First-principles data

1. C7H6CoN4 (C2/c, #15): r²SCAN+rVV10 shifted to the HSE06 gap n(0) 1.68, ε_inf 2.81, index of refraction at 589 nm 1.71, long-wavelength birefringence 0.167, birefringence value (Δn) at λ = 589 nm 0.179, Abbe number V_d 30
2. syngenite K2Ca(SO4)2·H2O: HSE theoretical E_g (direct) 7.45 eV, theoretical band-gap energy (incl. SOC) 7.45 eV
3. Ba5ZnI4 (I4/m, #87): r²SCAN+rVV10 average Bader volume per Ba atom 32.6 Å³, average Bader volume per Zn atom 53.0 Å³, average Bader volume per I atom 51.1 Å³
4. Sr2YInS5 (Cmc21, #36): r²SCAN nearest-neighbour In–S distance 2.40 Å, nearest-neighbour Y–S distance 2.68 Å, nearest-neighbour Sr–S distance 2.98 Å